First-principles data

Co2Cu2Ag3Al (P4mm) by BEEF-vdW (remark: doubtful: it includes the strain energy of another functional's geometry) -> formation enthalpy 0.14 eV atom⁻¹
tetragonal Cr2B by MACE-MPA-0 (machine-learned potential) -> formation enthalpy -0.38 eV atom⁻¹
HgTlCl (P4/nmm) by DFT-r2SCAN -> formation enthalpy -0.76 eV atom⁻¹
Ge4SnSiN8 (R3m) by DFT (LDA) (remark: doubtful: it includes the strain energy of another functional's geometry) -> formation enthalpy -0.36 eV atom⁻¹
In2BiO5 (indium bismuth oxide) (C2/c) by BEEF-vdW (remark: doubtful: it includes the strain energy of another functional's geometry) -> formation enthalpy -1.32 eV atom⁻¹
Ni2Ru2Co4Si3Ge (Pm) by DFT-PBEsol -> formation enthalpy -0.43 eV atom⁻¹
Rb2ScAlF4Cl4 (I4/mmm) by DFT-PBEsol -> formation enthalpy -2.77 eV atom⁻¹
MgRh3B (magnesium rhodium boride) (Pm-3m) by mBEEF -> formation enthalpy -0.47 eV atom⁻¹
Sr4Cu4Si3Ge5 (Cm) by GAM (remark: doubtful: it includes the strain energy of another functional's geometry) -> formation enthalpy -0.06 eV atom⁻¹
La2RhAs2 (lanthanum rhodium arsenide) (P63/mmc) by r²SCAN+rVV10 -> formation enthalpy -1.46 eV atom⁻¹
Hf3ZrO8 (hafnium zirconium oxide) (Pm) by DFT (LDA) (remark: doubtful: it includes the strain energy of another functional's geometry) -> formation enthalpy -3.98 eV atom⁻¹
RbKLiAs (rubidium potassium lithium arsenide) (P21/m) by MACE-MPA-0 (machine-learned potential) -> formation enthalpy -0.42 eV atom⁻¹